DFT-r2SCAN predicts that monoclinic β-Ga2O3 (C2/m) with 4.17% of the Ga atoms replaced by Ge (1.6×10²¹ cm⁻³) (periodic array of neutral dopants, site beside 4 O, at the undoped r2SCAN lattice, site symmetry m) (remark: the same calculation in HSE06 missed its lab check; another form is close in energy, and other methods may prefer it) has a change from spin-orbit coupling in the optical effective mass (undoped host with as many electrons in rigid bands) of 0.0 %. DFT-r2SCAN gives Ge (Fd-3m) doped with 1.56 at.% substitutional B (6.8×10²⁰ cm⁻³) (periodic array of neutral dopants, at the undoped r2SCAN lattice, conduction band edge taken at L) (remark: the same calculation in HSE06 missed its lab check) a change from spin-orbit coupling in the optical effective mass (undoped host with as many holes in rigid bands) of 14 %. DFT-r2SCAN gives monoclinic β-Ga2O3 (C2/m) with 4.17% of the Ga atoms replaced by Ta (1.6×10²¹ cm⁻³) (periodic array of neutral dopants, site beside 6 O, at the undoped r2SCAN lattice) (remark: the same calculation in HSE06 missed its lab check) a change from spin-orbit coupling in the optical effective mass (undoped host with as many electrons in rigid bands) of 0.0 %. DFT-r2SCAN predicts that InP (F-43m) with Si on 3.12% of the P sites (6.1×10²⁰ cm⁻³) (periodic array of neutral dopants, at the undoped r2SCAN+rVV10 lattice) (remark: the same calculation in HSE06 missed its lab check) has a change from spin-orbit coupling in the optical effective mass (undoped host with as many holes in rigid bands) of 7 %. DFT-r2SCAN gives β-Ga2O3 (C2/m) with Cl on 1.67% of the O sites (9.5×10²⁰ cm⁻³) (periodic array of neutral dopants, site beside 3 Ga (1 of them tetrahedral), at the undoped r2SCAN lattice) (remark: the same calculation in HSE06 missed its lab check) a change from spin-orbit coupling in the optical effective mass (undoped host with as many electrons in rigid bands) of 0.0 %. DFT-r2SCAN gives Ga-site-doped GaAs (F-43m) with 8.1×10²⁰ Si atoms per cm³ (3.7% of that sublattice) (periodic array of neutral dopants, at the undoped r2SCAN lattice) (remark: the same calculation in HSE06 missed its lab check) a change from spin-orbit coupling in the optical effective mass (undoped host with as many electrons in rigid bands) of 0.0 %. DFT-r2SCAN predicts that InAs (F-43m) with Ge on 6.25% of the In sites (1.1×10²¹ cm⁻³) (periodic array of neutral dopants, at the undoped r2SCAN+rVV10 lattice) (remark: the same calculation in HSE06 missed its lab check) has a change from spin-orbit coupling in the optical effective mass (undoped host with as many electrons in rigid bands) of 0.0 %. DFT-r2SCAN gives In-site-doped InP (F-43m) with 6.1×10²⁰ Cd atoms per cm³ (3.12% of that sublattice) (periodic array of neutral dopants, at the undoped r2SCAN+rVV10 lattice) (remark: the same calculation in HSE06 missed its lab check) a change from spin-orbit coupling in the optical effective mass (undoped host with as many holes in rigid bands) of 7 %. DFT-r2SCAN predicts that bulk InP (F-43m) in which S substitutes for 6.25% of the P (N_S = 1.2×10²¹ cm⁻³) (periodic array of neutral dopants, at the undoped r2SCAN+rVV10 lattice) (remark: the same calculation in HSE06 missed its lab check) has a change from spin-orbit coupling in the optical effective mass (undoped host with as many electrons in rigid bands) of 0.0 %. DFT-r2SCAN predicts that In-doped Si3Ge (P-4m2, 2.08% of Ge sites substituted, 2.5×10²⁰ cm⁻³) (ordered alloy, periodic array of neutral dopants, at the undoped r2SCAN lattice) (remark: the same calculation in HSE06 missed its lab check) has a change from spin-orbit coupling in the optical effective mass (undoped host with as many holes in rigid bands) of 11 %. DFT-r2SCAN gives Ge (Fd-3m) with Bi on 0.463% of the Ge sites (2.0×10²⁰ cm⁻³) (periodic array of neutral dopants, at the undoped r2SCAN lattice, conduction band edge taken at L) (remark: the same calculation in HSE06 missed its lab check) a change from spin-orbit coupling in the optical effective mass (undoped host with as many electrons in rigid bands) of 0.0 %. DFT-r2SCAN predicts that As-doped 3C-SiC (F-43m) with 3.12% of the C sites substituted (1.5×10²¹ cm⁻³) (periodic array of neutral dopants, at the undoped r2SCAN lattice) (remark: the same calculation in HSE06 missed its lab check) has a change from spin-orbit coupling in the optical effective mass (undoped host with as many electrons in rigid bands) of 0.0 %. DFT-r2SCAN gives In2O3 (Ia-3) with Zr on 3.12% of the In sites (9.5×10²⁰ cm⁻³) (periodic array of neutral dopants, site beside 6 O, at the undoped r2SCAN lattice, site symmetry 2) (remark: the same calculation in HSE06 missed its lab check; another form is close in energy, and other methods may prefer it) a change from spin-orbit coupling in the optical effective mass (undoped host with as many electrons in rigid bands) of 0.0 %. DFT-r2SCAN predicts that monoclinic β-Ga2O3 (C2/m) with 2.5% of the Ga atoms replaced by Si (9.5×10²⁰ cm⁻³) (periodic array of neutral dopants, site beside 4 O, at the undoped r2SCAN lattice) (remark: the same calculation in HSE06 missed its lab check) has a change from spin-orbit coupling in the optical effective mass (undoped host with as many electrons in rigid bands) of 0.0 %.